First-principles data

- Al(111)/lithium niobate-type LiTaO3(11−20): r²SCAN+rVV10 (remark: this method failed its lab check) ideal work of separation (W_sep) 1.11 J m⁻², work of adhesion (capped at twice the metal surface energy) 1.11 J m⁻², Young–Dupré contact angle 85 degrees
- BaCO3(101)/SrBi2Ta2O9(100) interface: r²SCAN+rVV10 separation work 0.60 J m⁻², potential step due to the interface dipole 0.75 eV